CsAu2Sb in No. 141 by DFT (r2SCAN) → enthalpy of formation -0.37 eV per atom
BaSrSn in No. 62 by DFT (r2SCAN) → enthalpy of formation -0.79 eV per atom
ReF4 in Fdd2 by r2SCAN+rVV10 → enthalpy of formation -2.22 eV per atom
VCrAs2 in No. 58 by DFT (r2SCAN) → enthalpy of formation -0.52 eV per atom